Simulation summary

Task: estimate the HSE06 result for Ti3Fe5RuSi3 (Imm2).
Answer: calculated energy band gap 1.69 eV